DFT results

GGA-PBEsol predicts that AuSi$_{4}$P$_{2}$ (C2/m, #12) has a density of states N(E) averaged over approximately E$_{F}$ ± 0.2 eV of 0.286 states/eV per atom.

r²SCAN+SOC predicts that CdLaAu$_{2}$Zn$_{2}$ (P-3m1, #164) has a density of states N(E) averaged over approximately E$_{F}$ ± 0.2 eV of 0.509 states/eV per atom.

TM predicts that BaLi2Ga (R-3m) (on the lattice of BaCu2Ga) has a density of states N(E) averaged over approximately E$_{F}$ ± 0.2 eV of 0.617 states/eV per atom and a mean Fermi velocity ⟨v$_{F}$⟩ of 4.322 10⁵ m/s.

rMS-RPBEl gives La3Ni4Ga2 (C2/m) a density of states N(E) averaged over approximately E$_{F}$ ± 0.2 eV of 0.779 states/eV per atom.

optB86b-vdW predicts that YPd$_{5}$Al$_{2}$ (I4/mmm, #139) has a density of states N(E) averaged over approximately E$_{F}$ ± 0.2 eV of 0.258 states/eV per atom.

GGA-PBEsol gives CoPt$_{2}$Cu$_{2}$Al (Fmm2, #42) a density of states N(E) averaged over approximately E$_{F}$ ± 0.2 eV of 0.854 states/eV per atom, a spin polarization around the Fermi energy of -31.98 % and a largest atomic spin magnetic moment of 1.169 Bohr magnetons.

rVV10 predicts that NiV$_{2}$Se$_{6}$ (C2/m, #12) (in the unit cell of NiNb$_{2}$Se$_{6}$) has a density of states N(E) averaged over approximately E$_{F}$ ± 0.2 eV of 0.332 states/eV per atom.

revTPSS gives GaIn4AsSb4 (R3m) (+1.5% uniaxial strain along [0001]) a density of states N(E) averaged over approximately E$_{F}$ ± 0.2 eV of 0.069 states/eV per atom.

r²SCAN predicts that Lu6PtIn2 (P-62m) has a density of states N(E) averaged over approximately E$_{F}$ ± 0.2 eV of 1.043 states/eV per atom.

LDA gives ruthenium diselenide (RuSe$_{2}$) (P4$_{2}$/mnm, #136) (remark: doubtful: the average over energy may be far from the value at the Fermi level itself, and can even change the other way) a density of states N(E) averaged over approximately E$_{F}$ ± 0.2 eV of 0.464 states/eV per atom.

r²SCAN-L predicts that BaSrRhPb (R3m, #160) has a density of states N(E) averaged over approximately E$_{F}$ ± 0.2 eV of 1.062 states/eV per atom.

SCAN predicts that Pt$_{4}$GeSi (P4/mmm, #123) has a density of states N(E) averaged over approximately E$_{F}$ ± 0.2 eV of 0.261 states/eV per atom.

r²SCAN+rVV10 gives WCoCu (I4mm, #107) (in the unit cell of WRuCu) a density of states N(E) averaged over approximately E$_{F}$ ± 0.2 eV of 0.667 states/eV per atom and a mean Fermi velocity ⟨v$_{F}$⟩ of 1.586 10⁵ m/s.

TPSS gives Ca$_{2}$Au$_{4}$GaGe$_{3}$ (P-4m2, #115) a density of states N(E) averaged over approximately E$_{F}$ ± 0.2 eV of 0.410 states/eV per atom.

r²SCAN gives WIr2Co (Amm2) a density of states N(E) averaged over approximately E$_{F}$ ± 0.2 eV of 0.451 states/eV per atom, a spin polarization around the Fermi energy of 16.44 %, a largest atomic spin magnetic moment of 1.505 Bohr magnetons and an energy relative to the Cmcm phase of -31.55 meV per atom.

HSEsol gives MgPt4PdSb (P4/mmm) (+1.5% biaxial strain in the (001) plane) a density of states N(E) averaged over approximately E$_{F}$ ± 0.2 eV of 0.281 states/eV per atom.

LDA gives Fe$_{4}$STe$_{3}$ (P4mm, #99) (+4.5% (001) biaxial strain) a density of states N(E) averaged over approximately E$_{F}$ ± 0.2 eV of 0.877 states/eV per atom, a spin polarization around the Fermi energy of 14.63 % and a largest atomic spin magnetic moment of 2.122 Bohr magnetons.

r²SCAN predicts that Co$_{5}$Ge$_{3}$ (Cmmm, #65) (-1.2% (010) biaxial strain) has a density of states N(E) averaged over approximately E$_{F}$ ± 0.2 eV of 0.488 states/eV per atom, a spin polarization around the Fermi energy of -0.06 % and a largest atomic spin magnetic moment of 0.970 Bohr magnetons.

r²SCAN predicts that SrAlB$_{2}$O$_{6}$ (R-3, #148) (under 4 GPa pressure) has a density of states N(E) averaged over approximately E$_{F}$ ± 0.2 eV of 0.774 states/eV per atom.

r²SCAN predicts that Co$_{2}$Cu$_{3}$ (R-3m, #166) has a density of states N(E) averaged over approximately E$_{F}$ ± 0.2 eV of 0.468 states/eV per atom, a spin polarization around the Fermi energy of -40.76 % and a largest atomic spin magnetic moment of 1.886 Bohr magnetons.

rev-vdW-DF2 predicts that WTiS$_{2}$Se$_{2}$ (P-6m2, #187) has a density of states N(E) averaged over approximately E$_{F}$ ± 0.2 eV of 0.447 states/eV per atom.

r²SCAN gives Zr$_{4}$Te$_{5}$S (C2/m, #12) (-1.5% (010) biaxial strain) (remark: doubtful) a density of states N(E) averaged over approximately E$_{F}$ ± 0.2 eV of 0.349 states/eV per atom.

LDA predicts that AgAuZnGeTe$_{4}$ (I-4, #82) has a density of states N(E) averaged over approximately E$_{F}$ ± 0.2 eV of 0.164 states/eV per atom.

PBEsol+SOC gives Ce2Se2BrCl (P-4m2) (+2% uniaxial strain along [001], other dimensions held) (remark: doubtful: the average over energy may be far from the value at the Fermi level itself, and can even change the other way) a density of states N(E) averaged over approximately E$_{F}$ ± 0.2 eV of 2.781 states/eV per atom.

HSE predicts that Ru$_{2}$PtNiAl$_{4}$ (P4mm, #99) (in the unit cell of Ru$_{2}$CoNiAl$_{4}$) has a density of states N(E) averaged over approximately E$_{F}$ ± 0.2 eV of 0.234 states/eV per atom.

r²SCAN gives BaLuMn$_{2}$O$_{6}$ (P4/mmm, #123) a density of states N(E) averaged over approximately E$_{F}$ ± 0.2 eV of 0.105 states/eV per atom, a spin polarization around the Fermi energy of 100 % and a largest atomic spin magnetic moment of 3.296 Bohr magnetons.

GGA-PBEsol predicts that Mg2Fe3Ga (R-3m) has a density of states N(E) averaged over approximately E$_{F}$ ± 0.2 eV of 0.909 states/eV per atom, a spin polarization around the Fermi energy of -42.57 %, a largest atomic spin magnetic moment of 2.054 Bohr magnetons, a magnetocrystalline anisotropy K per atom (K > 0 for an easy axis) of -0.174 meV per atom, a magneto-crystalline anisotropy energy (MAE) per volume (positive values favour an easy axis) of -1.986 MJ/m³ and a M$_{orb}$ for the most magnetic atomic species of 0.048 Bohr magnetons.

r²SCAN gives WMo (Cmm2, #35) (+1% (001) biaxial strain) a density of states N(E) averaged over approximately E$_{F}$ ± 0.2 eV of 0.506 states/eV per atom, an elastic strain energy of 4.349 meV per atom and an average in-plane stress (σ$_{xx}$ + σ$_{yy}$)/2 (tensile > 0) of 4.726 GPa.

GGA-PBEsol predicts that TiV$_{2}$NiSi$_{2}$ (R-3m, #166) (-1.5% (0001) biaxial strain) (remark: doubtful: the average over energy may be far from the value at the Fermi level itself, and can even change the other way) has a density of states N(E) averaged over approximately E$_{F}$ ± 0.2 eV of 1.084 states/eV per atom.

HSE12 gives Re$_{3}$Ir (Pm-3m, #221) (+2% (001) biaxial strain) a density of states N(E) averaged over approximately E$_{F}$ ± 0.2 eV of 0.450 states/eV per atom and a mean Fermi velocity ⟨v$_{F}$⟩ of 8.688 10⁵ m/s.

r²SCAN predicts that BaMg$_{2}$LaFe (P4/mmm, #123) (-1% (001) biaxial strain) has a density of states N(E) averaged over approximately E$_{F}$ ± 0.2 eV of 0.838 states/eV per atom, an elastic strain energy of 1.187 meV per atom and an average in-plane stress (σ$_{xx}$ + σ$_{yy}$)/2 (tensile > 0) of -0.668 GPa.

GGA-PBEsol predicts that Ta2MnIn (P4/mmm) has a density of states N(E) averaged over approximately E$_{F}$ ± 0.2 eV of 0.681 states/eV per atom, a G$_{Hill}$ of 71.40 GPa, an E$_{VRH}$ of 188.4 GPa, a C11 of 379.8 GPa, a C12 of 85.20 GPa and a C13 of 96.72 GPa.